Computed values

We ran r2SCAN on the (112) surface plane of Nb5Re2Os (I4/mmm) and found that its surface formation energy is 3.10 J/m2. When weberite-type La3TaO7 (Cmcm) is calculated with r2SCAN+rVV10, the calculated band gap is 4.15 eV. When it is measured, the band gap is 4.6 eV (orthorhombic weberite).